DFT results

* BeNaP (P4/nmm), (100) face, d_slab = 13.1 Å: PBEsol+D3(BJ) ionization energy 3.68 eV
* ZnMg5O6 (P-4m2), (110) face, d_slab = 11.9 Å: GGA-PBEsol ionization energy 5.06 eV
* Pb4CaS5 (I4/m), Pb_i^× defect, 30-atom cell, chemical potentials of the pure elements: r2SCAN meta-GGA formation energy 3.11 eV
* Ru6Mn3CrNb2 (C2/m): GGA-PBEsol density 10.12 g/cm³, mean distance to the nearest neighbour 2.592 Å, lattice constant a 8.608 Å, lattice constant b 5.976 Å, lattice constant c 6.727 Å, β of the conventional cell 106.9 °
* Pd5MnS (P4/mmm), Co_Mn defect, 1 out of 4: SevenNet-0 (machine-learned potential) substitution energy 1.10 eV
* CuCsF3 (P4/mbm): GGA-PBEsol magnetic moment 0.04 μB per atom
* Mn2Rh3Ge (Cmmm), (010) surface, 12.8 Å film: GGA-PBEsol work function 4.72 eV
* Ir4BaGe6 (I-42m), (001) face, d_slab = 13.4 Å: HSE06 hybrid DFT work function 3.93 eV
* CoIrMnGe (F-43m): r2SCAN-L (remark: doubtful: it includes the strain energy of another functional's geometry) formation energy -0.27 eV per atom
* SnTaSe2 (P6_3/mmc), (11-20) face, d_slab = 8.5 Å: r2SCAN meta-GGA (remark: doubtful) density of states within about 0.2 eV of the Fermi level 0.321 states/eV per atom
* Ca6Ba (R-3), (10-10) face, d_slab = 14.2 Å: optPBE-vdW work function 2.82 eV
* MgCaF4, thin film exposing the (001) face, ~8 Å thick, indexed on the ordered crystal's axes, outermost F replaced by H: HSE06 hybrid DFT ionization energy 6.35 eV
* Mn2AlB2 MAB phase (Cmmm): r2SCAN meta-GGA magnetic moment 0.19 μB per atom
* Al3Co2NbTi2 (Pmm2), N_i^× defect, 32 atoms per supercell: r2SCAN meta-GGA (remark: doubtful) density of states within about 0.4 eV of the Fermi level 0.616 states/eV per atom, spin polarisation near the Fermi level 19.66 %, net spin moment of the cell 6.526 μB, largest spin moment on one atom 1.288 μB
* D019 Ir3Mo: vdW-DF-C09 density of states within about 0.4 eV of the Fermi level 0.639 states/eV per atom
* WV8 (I4/mmm), (101) face, d_slab = 11.3 Å: SG4 (remark: doubtful: it includes the strain energy of another functional's geometry) surface energy 2.99 J/m²